Compound  Symmetry  Theory  Result
tetragonal TiGeO₄  I4₁/a  r²SCAN+D3(BJ)-ATM  maximum phonon frequency at Γ (simulation cell) 817.1 cm-1
delafossite AgLuO₂  -  HSE06  maximum phonon frequency at Γ (simulation cell) 620.0 cm-1
Rb3TlSi2Se6  P1  r2SCAN  maximum phonon frequency at Γ (simulation cell) 467.6 cm-1; ΔH_mix relative to Tl₂SiSe₃ (P1̄) and Rb₂SiSe₃ (P1̄) -5.173 meV/atom
Ga8Sb7As  F-43m  r2SCAN  maximum phonon frequency at Γ (simulation cell) 225.4 cm-1; ΔH_mix relative to GaAs (F4̄3m) and GaSb (F4̄3m) 15.75 meV/atom